compound, space group, case, method, remark, result
amorphous phase of In-Ga-Zn-O with 2:2:1 cation stoichiometry, -, "In atom (bonded to 5 O; 3.82 Å from the defect) at interstitial H (charge -1; as H on metal; nearest metals Ga at 1.6 Å, Ga at 2.4 Å, Zn at 2.5 Å, Zn at 3.0 Å and In at 3.5 Å)", r2SCAN, "not checked against measurements; a learned potential made the glass; usually not the lowest form at this charge; includes a lasting rearrangement of the glass; without the cell's charged background, about 0.2 eV higher per unit of positive charge; with the core hole its sign may differ", initial-state In 1s binding-energy shift (relative to its element's mean in the defect-free film) 0.27 eV; initial-state In 1s binding-energy shift (relative to the same atom without the defect) 0.00 eV
"H₂S/O-terminated TiN(111), O filling the next N layer, one in three O bearing H", -, "not dissociated, surface concentration 1.08E14 cm-2", r2SCAN+rVV10, an idealized termination, net Bader charge on the adsorbate 0.03 e; work function change on adsorption 0.39 eV
oxidative addition reaction CoCl₂ + SiH₄ → CoH(SiH₃)Cl₂ in the gas phase, -, -, ωB97M-V//ωB97X-D3(BJ), -, "Eckart tunneling factor at the highest transition state (100 °C, sextet path) 3.9; Eckart tunneling factor at the highest transition state (200 °C, sextet path) 2.2; Eckart tunneling factor at the highest transition state (300 °C, sextet path) 1.7; Eckart tunneling factor at the highest transition state (400 °C, sextet path) 1.4"
clean W(110) surface, -, "reaction HfCp(OMe)3 → C8H13HfO3* + H* (by C-H scission; HfCp(OMe)3 = (cyclopentadienyl)trimethoxohafnium) at a full inhibitor layer of acetylacetone (enol) (bound by Hacac → C5H7O2* + ½ H2; 2.7 per nm²), A = 1.48 nm² per cell", rev-vdW-DF2//r2SCAN+rVV10, not checked against measurements, "transition-state energy (relative to the separated reactants) 0.96 eV; activation barrier (from the adsorbed state) 1.51 eV; shift of the transition-state energy by the inhibitor (inhibited less uninhibited surface, each at its best site) 3.63 eV; reaction energy (from the separated reactants to the adsorbed products) 0.35 eV"
gas-phase reaction Al(CH3CH(CH3)O)(CH3)2 + SiH(OSiH3)3 → AlH(CH3CH(CH3)O)(CH3) + Si(CH3)(OSiH3)3, -, second reactant: a molecular model of a hydride; surface modeled: silica, ωB97M-V//ωB97X-D3(BJ), not checked against measurements, reaction enthalpy at 298 K -14.7 kJ/mol; Gibbs energy of reaction at 100 °C and 1 bar -7.2 kJ/mol; Gibbs energy of reaction at 200 °C and 1 bar -5.8 kJ/mol; Gibbs energy of reaction at 300 °C and 1 bar -4.5 kJ/mol; Gibbs energy of reaction at 400 °C and 1 bar -3.2 kJ/mol
one added water molecule (whole or as two hydroxyls) in amorphous InGaZnO4 of low density (5.24 g/cm³), -, "at a site beside a void where it rests at charge 0 as two hydroxyls, with O bonded to Ga at 1.89 Å, In at 2.20 Å, and O bonded to Zn at 2.11 Å, Zn at 2.12 Å, In at 2.28 Å", HISS, "a learned potential made the glass; not checked against measurements, and a related check on crystals missed; one site in one model; includes a lasting rearrangement of the glass", energy as two hydroxyls less that as the whole molecule -0.23 eV
ScNiGe, Pnma, r2SCAN-optimized geometry with lattice parameters b < a < c, r2SCAN + Boltzmann transport with a constant mean free path, not checked against measurements, "transverse orbital magnetoresistance Δρ/ρ (averaged over three axes, with field times mean free path at 100 T nm) 1.7 %; transverse orbital magnetoresistance Δρ/ρ (averaged over three axes, with field times mean free path at 1000 T nm) 35 %; longitudinal orbital magnetoresistance Δρ/ρ (averaged over three axes, with field times mean free path at 100 T nm) 0.93 %; longitudinal orbital magnetoresistance Δρ/ρ (averaged over three axes, with field times mean free path at 1000 T nm) 18 %"
"SiMe3(NMe2) adsorbed on bare NiSi(010), in the setting Pnma, whose b is the shortest axis", -, "not dissociated, surface concentration 0.89E14 cm-2", rev-vdW-DF2, "not checked against measurements; may include a relaxation of the slab itself; the thin slab distorts; the surface is metastable, as it has a lower form", adsorption energy (negative if bound) -1.32 eV